First-principles data

compound & system & method & remark & only stable charge state within the gap of amorphous InGaZnO$_{4}$ [e] \\
\hline
Ga-site Hf near the a-Al$_{2}$O$_{3}$/a-InGaZnO$_{4}$ interface & 3.8 Å into the amorphous InGaZnO4 from interface 1 & HISS & one site in one model; shallow levels aren't counted; includes a wider rearrangement of the stack & 1 \\
regular Ga atom (as a self-trapping site) near the interface of amorphous SiO2 on amorphous InGaZnO4 (model 2) & 4.2 Å into the amorphous InGaZnO4 from interface 1, at a site bonded to 4 O & HSE06 hybrid DFT & one site in one model; shallow levels aren't counted & 0.00 \\
an O vacancy with added F near the interface of amorphous HfO2 on amorphous InGaZnO4 & 1.9 Å into the amorphous HfO2 from interface 1 & HISS & one site in one model; shallow levels aren't counted & 1 \\